Calculated properties

gaseous OsI4, name: osmium tetraiodide / CCSD(T)//ωB97X-D3(BJ) (remark: not checked against measurements) / vertical ionization energy 7.92 eV / adiabatic electron affinity 3.27 eV
gaseous Os(OH), name: hydroxoosmium / ωB97M-V//ωB97X-D3(BJ) (remark: not checked against measurements; includes a large, rough spin-orbit shift) / vertical ionization energy 8.43 eV
gaseous Ge(NMe2)4, name: tetrakis(dimethylamino)germane / ωB97M-V//ωB97X-D3(BJ) (remark: not checked against measurements) / vertical ionization energy 7.67 eV / adiabatic ionization energy 7.22 eV
gaseous B(NMe2), name: (dimethylamido)boron / PBE0-D3(BJ)//ωB97X-D3(BJ) / vertical ionization energy 8.27 eV
gaseous NbBr, name: niobium monobromide / CCSD(T)//ωB97X-D3(BJ) (remark: not checked against measurements) / vertical ionization energy 7.18 eV / adiabatic ionization energy 7.07 eV / vertical electron affinity 1.06 eV
gaseous TaPhF4, name: tetrafluoro(phenyl)tantalum / r²SCAN-D4//ωB97X-D3(BJ) (remark: not checked against measurements) / vertical ionization energy 9.62 eV / adiabatic ionization energy 9.20 eV / vertical electron affinity 0.86 eV / adiabatic electron affinity 1.26 eV / anion vertical detachment energy 1.63 eV
gaseous Ni(CO)(PF3), name: carbonyl(trifluorophosphine)nickel / PBE0-D3(BJ)//ωB97X-D3(BJ) (remark: not checked against measurements; the double hybrid and the other functionals disagree) / vertical ionization energy 7.96 eV / adiabatic ionization energy 7.34 eV / vertical electron affinity 0.55 eV / adiabatic electron affinity 0.81 eV / anion vertical detachment energy 1.12 eV
gaseous Hf(SiH3)4, name: tetrakis(silyl)hafnium / ωB97M-V//ωB97X-D3(BJ) (remark: not checked against measurements) / vertical ionization energy 9.03 eV / adiabatic ionization energy (the cation is rearranged) 6.87 eV / vertical electron affinity 2.02 eV / adiabatic electron affinity 2.30 eV / anion vertical detachment energy 2.49 eV
gaseous MoCp2(NH2)2, name: diamidobis(cyclopentadienyl)molybdenum / B2GP-PLYP-D3(BJ)//ωB97X-D3(BJ) (remark: not checked against measurements) / vertical ionization energy 6.24 eV / adiabatic ionization energy (the cation is rearranged) 5.95 eV
gaseous ZnMe(CH2SiMe3), name: methyl(trimethylsilylmethyl)zinc / B2GP-PLYP-D3(BJ)//ωB97X-D3(BJ) / vertical ionization energy 8.88 eV
gaseous ZnEt(NEt2), name: (diethylamido)(ethyl)zinc / PBE0-D3(BJ)//ωB97X-D3(BJ) (remark: not checked against measurements) / vertical ionization energy 7.19 eV / adiabatic ionization energy 6.97 eV
gaseous MoCl4, name: molybdenum tetrachloride / B2GP-PLYP-D3(BJ)//ωB97X-D3(BJ) (remark: not checked against measurements) / vertical ionization energy 8.69 eV / adiabatic ionization energy 8.61 eV / vertical electron affinity 1.83 eV / adiabatic electron affinity 2.66 eV / anion vertical detachment energy 3.27 eV
gaseous ClO2, name: chlorine dioxide / r²SCAN-D4//ωB97X-D3(BJ) (remark: not checked against measurements) / vertical ionization energy 10.68 eV / adiabatic ionization energy 10.60 eV / vertical electron affinity 1.34 eV / anion vertical detachment energy 2.00 eV
gaseous In(iPr-fmd)2, name: bis(N,N'-diisopropylformamidinato)indium / r²SCAN-D4//ωB97X-D3(BJ) (remark: not checked against measurements) / vertical ionization energy 6.24 eV / adiabatic ionization energy 5.06 eV / vertical electron affinity 0.84 eV / adiabatic electron affinity (the anion is rearranged) 1.85 eV / anion vertical detachment energy (the anion is rearranged) 2.75 eV
gaseous CrS, name: chromium monosulfide / PBE0-D3(BJ)//ωB97X-D3(BJ) (remark: not checked against measurements) / vertical ionization energy 7.71 eV / adiabatic ionization energy 7.71 eV / vertical electron affinity 1.66 eV / adiabatic electron affinity 1.66 eV / anion vertical detachment energy 1.67 eV
gaseous GeClI2, name: chlorodiiodogermyl radical / ωB97M-V//ωB97X-D3(BJ) (remark: not checked against measurements) / vertical ionization energy 8.66 eV / adiabatic ionization energy 7.88 eV / adiabatic electron affinity 3.83 eV